Simulation summary

tetragonal Sr2CoOsO6 [I4/m] by PBEsol -> total magnetic moment per atom 0.42 μ_B/atom
orthorhombic MnCuPt8Pd6 [Cmmm] by PBEsol -> total magnetic moment per atom 0.28 μ_B/atom
tetragonal CoCu8 [I4/mmm] by r2SCAN -> total magnetic moment per atom 0.20 μ_B/atom
Ba2CrO3F [P4/nmm], (100) surface, 3.9 Å film by HISS -> total magnetic moment per atom 0.43 μ_B/atom
CoNi2, (001) film, about 10 Å thick by AM05 -> total magnetic moment per atom 1.05 μ_B/atom
tetragonal Cs2NiBr5 [I4mm] by vdW-DF-C09 -> total magnetic moment per atom 0.12 μ_B/atom
monoclinic Mg5VO6 [C2/m], (0 1 0) surface plane, 13.4 Å film by PBEsol (remark: doubtful) -> total magnetic moment per atom 0.20 μ_B/atom
tetragonal UNI [P4/nmm] by BEEF-vdW -> total magnetic moment per atom 0.67 μ_B/atom